formula; functional; Ir–H interatomic distance for the bond that reacts in the first reactant [Å]; Mayer bond order (MBO) of the reactive Ir–H bond in the first reactant; Ir partial charge in the first reactant (Hirshfeld scheme) [e]
gas-phase abstraction from IrH(PF3)4 by atomic hydrogen to form Ir(PF3)4 and H2; ωB97X-D3(BJ); 1.63; 0.72; -0.23